Ta(CH3O)* + H* → Ta* + CH3OH* on the silicon-terminated (10-12) surface of TaSi2 was studied in harmonic transition-state theory on rev-vdW-DF2 (remark: this method missed its lab check on barriers; the saddle is only one stage's, and another may be higher; DFT didn't follow the whole path), where its log10 k_fwd (s⁻¹ per site, unit coverages) at 200 °C equals -13.2, its log10 k_fwd (s⁻¹ per site, unit coverages) at 300 °C equals -8.7, its log10 k_fwd (s⁻¹ per site, unit coverages) at 400 °C equals -5.6 and its log10 k_b (s⁻¹ per site, unit coverages) at 300 °C equals 12.2.
Within DFT-r2SCAN, the H_i defect in ordered Hf0.5Zr0.5O2 (Pc) (polar orthorhombic phase, alternating Hf/Zr (001) layers, charge state +1) is found to have a net atomic charge from Bader analysis for one Hf atom 2.7 Å from the center of the defect of 2.65 e, a net atomic charge from Bader analysis for one O atom 2.7 Å from the center of the defect of -1.34 e, a mean Bader charge on 2 Hf atoms at 2.8 Å from the defect centre of 2.65 e, a net atomic charge from Bader analysis for one Zr atom 2.9 Å from the center of the defect of 2.67 e, a net atomic charge from Bader analysis for one O atom 3.0 Å from the center of the defect of -1.32 e and a net atomic charge from Bader analysis for one O atom 3.3 Å from the center of the defect of -1.32 e.
An O atom (bonded to 1 In and 2 Ga; 3.15 Å from the defect) at an O vacancy holding one H (charge +1; as H on metal; the missing O was bonded to 3 In; nearest metals In at 1.9 Å, In at 2.2 Å, In at 2.3 Å, Ga at 2.9 Å and Ga at 3.5 Å) in amorphous InGaZnO4 generated with a cooling rate of 3 K/ps was studied in LAK on r2SCAN geometries (remark: such values missed their lab check; a learned potential made the glass), where its ¹⁷O C_Q equals 2.34 MHz.
Within ωB97X-D3(BJ), gaseous CrO2F2⁺ (doublet, cation of: difluorodioxochromium) is found to have a Hirshfeld charge on Cr of 1.07 e, a q_Hirshfeld per O atom of 0.04 e, a q_Hirshfeld per F atom of -0.08 e, a net Hirshfeld spin population at the Cr site of -0.55, a Hirshfeld spin population per O atom of 0.80 and a Hirshfeld spin population per F atom of -0.03.
the gas-phase dissociative ionization e⁻ + 1,4-C6H4F2 → C6H3F2 (SMILES Fc1[c]cc(F)cc1) + H⁺ + 2 e⁻ (parent molecule: 1,4-difluorobenzene) was studied in ωB97M-V//ωB97X-D3(BJ), where its thermochemical threshold E_th(0 K) equals 18.41 eV.
Interstitial Co in monoclinic HfO2 (P21/c) (charge +2, spin 1/2, about Ci symmetry, nucleus: O with 1 Co at 1.89 Å and 3 Hf at 2.15 to 2.22 Å, 1.89 Å from the atom with the most spin, mean of 2 alike) was studied in PBEsol on HSE06 geometries, where its isotropic hyperfine parameter a for ¹⁷O equals -1.15 MHz, its oxygen-17 anisotropic hyperfine constant b, defined by A∥ = a + 2b equals 1.26 MHz, its ¹⁷O quadrupole coupling constant equals -4.19 MHz and its local spin population from Voronoi analysis equals -0.013 electrons.
the gas-phase dissociative ionization e⁻ + TaF4(NH2) → TaF3(NH2)⁺ + F + 2 e⁻ was studied in r2SCAN-D4//ωB97X-D3(BJ) (remark: not checked against measurements), where its thermochemical threshold E_th(0 K) equals 13.01 eV.
the reaction Ru(tmm)* + O* → Ru(CH2C(CH)CH2)* + OH* on Ru(10-15) (tmm: trimethylenemethane) was studied in harmonic transition-state theory on optB88-vdW//rev-vdW-DF2 (remark: the same calculation in rev-vdW-DF2 missed its lab check on barriers), where its log10 k_fwd (s⁻¹ per site, unit coverages) at 200 °C equals -6.7, its log10 k_fwd (s⁻¹ per site, unit coverages) at 300 °C equals -3.3, its log10 k_fwd (s⁻¹ per site, unit coverages) at 400 °C equals -1.0 and its log10 k_b (s⁻¹ per site, unit coverages) at 300 °C equals -0.8.
A Zr atom (in ClZr; bonded to Cl, and to 3 O of the surface) of the adsorbed product of the step O-H* + (O)2ZrCl2* → (O)3ZrCl* + HCl (earlier: ZrCl4 binds at O-H and loses Cl as HCl, then the grafted group loses Cl as HCl to another O-H) on a-SiO2 (4.1 OH/nm²) (0.69 nm⁻² coverage) was studied in r2SCAN on r2SCAN+rVV10 geometries (remark: one small patch, and a learned potential made the glass; the surface is metastable, as it has a lower form; the product may have lower forms), where its Bader effective charge of zirconium in the ground state equals 2.57 e, its net Bader charge of the core-ionized zirconium atom, core-hole charge included equals 2.61 e and its extra electrons in the adsorbate's Bader volumes with the core hole relative to the ground state (overestimate of charge transfer) equals 0.68.
ZnO (wurtzite), Cd content 25% of cation sites (zero external stress, single Zn36Cd12O48 SQS cell, concerted ferroelectric switching via layered hexagonal geometry) was studied in DFT-r2SCAN (remark: the same calculation in r2SCAN+rVV10 missed its lab check; real films switch at far lower fields), where its E_c (intrinsic, max. path slope, forward) equals 16.6 MV/cm and its intrinsic E_c from the steepest slope of the path (backward) equals 16.3 MV/cm.
A Ga atom (bonded to 5 O at 1.86 to 2.00 Å; 5.9 Å into the amorphous InGaZn4O7 from the interface) in a stack of non-crystalline HfO2 layer over a non-crystalline InGaZn4O7 underlayer was studied in DFT-HSE06 (remark: one small model of the interface), where its ground-state IAO charge of Ga equals 0.98 e.
The N_O defect in β-gallium sesquioxide (C2/m) (charge 0, spin 1/2, on the O site with 3 Ga at a mean 1.87 Å, about Cs symmetry, nucleus: O with 3 Ga at 1.84 to 1.95 Å, 2.95 Å from the atom with the most spin) was studied in r2SCAN on HSE06 geometries, where its ¹⁷O quadrupole coupling constant equals 6.06 MHz and its local spin population from Voronoi analysis equals 0.028 electrons.
Within harmonic transition-state theory on rev-vdW-DF2, H* + RuF2* → HF* + RuF* on Ru/Si-terminated CsCl-type RuSi(110) (remark: this method missed its lab check on barriers) is found to have a log10 k_fwd (s⁻¹ per site, unit coverages) at 200 °C of 6.0, a log10 k_fwd (s⁻¹ per site, unit coverages) at 300 °C of 7.3, a log10 k_fwd (s⁻¹ per site, unit coverages) at 400 °C of 8.1 and a log10 k_b (s⁻¹ per site, unit coverages) at 300 °C of 6.0.
Within binary-encounter-Bethe (BEB) theory on Hartree-Fock orbitals with an ωB97M-V threshold, gaseous Sn(SMe)4 (name: tetrakis(methanethiolato)tin) (remark: not checked against measurements) is found to have a total cross section for ionization by electron impact at 10 eV of 1.06 Å², a total cross section for ionization by electron impact at 12 eV of 3.25 Å², a total cross section for ionization by electron impact at 15 eV of 7.17 Å², a total cross section for ionization by electron impact at 20 eV of 14.2 Å², a total cross section for ionization by electron impact at 30 eV of 23.4 Å² and a total cross section for ionization by electron impact at 50 eV of 30.0 Å².
Within ωB97M-V/SMD//B3LYP-D4, NH3-promoted Si–N hydrolysis of the silicon nitride model cluster SiF3-N(SiH3)2 in water (3 additional explicit water molecules, 1 M etchant, associative mechanism) (remark: this method missed its lab check; ωB97M-V's Si-N barriers are far below those from measured etch rates) is found to have an activation free energy at 25 °C (largest rise from the reactants or any earlier minimum) of 58.1 kJ/mol and a log10 of the Eyring rate constant per bond (s⁻¹) at 25 °C and 1 M etchant of 2.6.
The band of the rock of SiH2 bonded to Cl and Ge (one mode per cell) at the reacting site after the step SiH2Cl2(g) → SiH2Cl* + Cl* (at neighbouring atoms of two dimers in one row (bare Ge and bare Ge)) on Si (001) (2×1 phase, H-capped elsewhere) (in-plane cell area of 2.4 nm²) was studied in DFT-PBEsol (remark: not checked against measurements; the product may have lower forms), where its IR intensity per cell with the field normal to the surface equals 1.8 km/mol.